First-principles data

crystal	symmetry	system	functional	remark	principal ¹⁷O hyperfine value (smallest in size) [MHz]	principal ¹⁷O hyperfine value (middle in size) [MHz]	principal ¹⁷O hyperfine value (largest in size) [MHz]	core-polarization part of the isotropic ¹⁷O hyperfine coupling [MHz]
monoclinic HfO2	P21/c	Mg on Hf's site next to Sc on Hf's site, charge 0, spin 1/2, about C1 symmetry, nucleus: O with 1 O at 1.33 Å, 1 Sc at 2.28 Å, 1 Hf at 2.30 Å and 1 Mg at 2.44 Å, with the most spin	hybrid DFT (HSE06)	-	31.5	34.4	-202	64.6
alpha-Al2O3	R-3c	N on O's site next to Zn on Al's site, charge 0, spin 1, about C1 symmetry, nucleus: O with 4 Al at 1.85 to 2.03 Å, 2.7 Å from the atom with the most spin	hybrid DFT (HSE06)	-	-1.79	-1.84	-13.2	2.82
monoclinic zirconium oxide	P21/c	Ti on the Zr site paired with Ga on the Zr site, charge 0, spin 1/2, about C1 symmetry, nucleus: O with 3 Zr at 2.05 to 2.15 Å, 2.66 Å from the atom with the most spin	hybrid DFT (HSE06)	a lower, rearranged state exists	0.44	0.51	-12.1	3.24